tetragonal TiVC [I-4m2, tetragonal], (100) surface, 6.2 Å thick film / r²SCAN / E_surf 2.15 J m⁻²
hexagonal Nb₂IrAl₃ [P6₃/mmc, hexagonal], (10-10) surface, 13.4 Å thick film / MS0 (remark: doubtful: it includes the strain energy of another functional's geometry) / E_surf 1.93 J m⁻²
Rb3AuSn4 [Pmmn], (001) surface, 13.1 Å film / HSE / E_surf 0.42 J m⁻²
tetragonal Cr₂Mn₃Al [P4/mmm, tetragonal], (110) surface, 4.0 Å thick film / MACE-MPA-0 (machine-learned potential) / E_surf 2.17 J m⁻²
HfGeO4 [P-421m], (100) surface, 6.9 Å film / HSE / E_surf 1.06 J m⁻²
orthorhombic V₄Ni₂P₃ [Amm2, orthorhombic], (010) surface, 20.9 Å thick film / HISS (remark: doubtful: it includes the strain energy of another functional's geometry) / E_surf 2.13 J m⁻²
rhombohedral Sc₄PtCu₂Ga [R-3m, rhombohedral], (10-10) surface, 6.6 Å thick film / r²SCAN / E_surf 1.55 J m⁻²
cubic MgS₂ [Pa-3, cubic], (001) surface, 12.1 Å thick film / LAK (remark: doubtful: it includes the strain energy of another functional's geometry) / E_surf 0.47 J m⁻²
Hf3Ti2C2N3 [Imm2], (010) surface, 4.5 Å film / PET-OMat-S (machine-learned potential) / E_surf 1.37 J m⁻²
orthorhombic IrAsTe [Pmn2₁, orthorhombic], (100) surface, 13.8 Å thick film / TM (remark: doubtful: it includes the strain energy of another functional's geometry) / E_surf 1.55 J m⁻²
InScO3 [R3m], (11-20) surface, 5.1 Å film / MACE-MPA-0 (machine-learned potential) / E_surf 1.10 J m⁻²
monoclinic RbHgBr₃ [C2/m, monoclinic], (110) surface, 8.3 Å thick film / WC (remark: doubtful: it includes the strain energy of another functional's geometry) / E_surf 0.06 J m⁻²
Zr5Ag [P4/mmm], (101) surface, 9.2 Å film / r²SCAN / E_surf 1.78 J m⁻²
tetragonal Co₃Pt₄Cu [P4/mmm, tetragonal], (110) surface, 3.8 Å thick film / HSE (remark: doubtful: it includes the strain energy of another functional's geometry) / E_surf 1.91 J m⁻²
hexagonal La₆RhSn₂ [P-62m, hexagonal], (10-10) surface, 7.3 Å thick film / BLYP (remark: doubtful: it includes the strain energy of another functional's geometry) / E_surf 0.66 J m⁻²
Fe2Ni5 [C2/c], (001) surface, 12.7 Å film / HSE12s (remark: doubtful: it includes the strain energy of another functional's geometry) / E_surf 1.46 J m⁻²